r2SCAN gives FePt5Bi [P4/mmm] a closest Fe–Pt contact distance of 2.73 angstrom, a distance between nearest platinum atoms of 2.73 angstrom and a closest Pt–Bi contact distance of 2.84 angstrom.

r2SCAN predicts that MnFe5Ni6 [Cmmm] has a distance between nearest iron atoms of 2.48 angstrom, a closest Fe–Ni contact distance of 2.48 angstrom and a closest Mn–Ni contact distance of 2.51 angstrom.

r2SCAN predicts that LaNiRhSb2 [P4/nmm] has a closest Ni–Sb contact distance of 2.51 angstrom, a closest Rh–Sb contact distance of 2.66 angstrom and a closest La–Rh contact distance of 3.38 angstrom.

r2SCAN+U predicts that RbK2UBr6 [R3] has a closest U–Br contact distance of 2.94 angstrom, a closest K–Br contact distance of 3.24 angstrom and a closest Rb–Br contact distance of 3.36 angstrom.

r2SCAN gives LiZn2ReN4 [Pmn21] a closest Re–N contact distance of 1.81 angstrom, a closest Zn–N contact distance of 2.02 angstrom and a closest Li–N contact distance of 2.10 angstrom.

r2SCAN predicts that HfPdAu [C2/m] has a closest Hf–Pd contact distance of 2.82 angstrom and a closest Pd–Au contact distance of 2.82 angstrom.

r2SCAN gives Zr5MnBi3 [P-62m] a distance between nearest manganese atoms of 2.49 angstrom, a closest Zr–Mn contact distance of 2.78 angstrom, a distance between nearest zirconium atoms of 2.91 angstrom and a closest Zr–Bi contact distance of 2.99 angstrom.

r2SCAN gives SrCu6Ge2 [P4/mmm] a closest Cu–Ge contact distance of 2.45 angstrom, a distance between nearest copper atoms of 2.49 angstrom and a closest Sr–Ge contact distance of 3.25 angstrom.

r2SCAN gives BaNi3S3 [P6_3/m] a closest Ni–S contact distance of 2.30 angstrom and a closest Ba–S contact distance of 3.26 angstrom.

r2SCAN gives Cr5Rh6Zn [Immm] a closest Rh–Zn contact distance of 2.61 angstrom and a closest Cr–Rh contact distance of 2.62 angstrom.

r2SCAN predicts that Ca3AuIn3Si2 [P-62m] has a closest In–Si contact distance of 2.78 angstrom, a closest Au–In contact distance of 2.90 angstrom and a closest Ca–Au contact distance of 3.05 angstrom.

r2SCAN+rVV10 predicts that P2H [C2/m] has a closest P–H contact distance of 1.43 angstrom and a distance between nearest phosphorus atoms of 2.22 angstrom.

r2SCAN+rVV10 predicts that CmH2Cl [P-3m1] has a dNN(Cm–H) of 2.20 angstrom and a closest H–Cl contact distance of 2.83 angstrom.

r2SCAN+U predicts that CuAl2O4 [P1] has a closest Al–O contact distance of 1.77 angstrom and a closest Cu–O contact distance of 1.85 angstrom.

r2SCAN+rVV10 predicts that TlPa2S5 [I4/mcm] has a closest Pa–S contact distance of 2.68 angstrom and a closest Tl–S contact distance of 3.35 angstrom.

r2SCAN predicts that Mg3Zn3As4 [Cm] has a closest Zn–As contact distance of 2.40 angstrom and a closest Mg–As contact distance of 2.52 angstrom.